DFT results

crystal  symmetry  theory  number of electrons in occupied 3d states per Mn atom  occupied Mn 3d band center relative to the Fermi level [eV]  number of electrons in occupied 3d states per Ni atom  occupied Ni 3d band center relative to the Fermi level [eV]  number of electrons in occupied 4s states per As atom  occupied As 4s band center relative to the Fermi level [eV]
MnNi6As  P4/mmm, tetragonal  r²SCAN  5.7  -2.80  8.8  -2.26  1.7  -12.60